Computed values

r2SCAN meta-GGA gives an O atom (bonded to 3 Ga; 3.59 Å from the defect) at interstitial H (charge +1; as a hydroxyl; nearest metals Ga at 2.4 Å, Ga at 2.4 Å, Ga at 2.8 Å, Ga at 3.0 Å and Ga at 3.3 Å) in amorphous Ga2O3 (remark: such values missed their lab check; a learned potential made the glass) a quadrupole coupling C_Q of ¹⁷O of 5.75 MHz and a field-gradient asymmetry η of 0.48.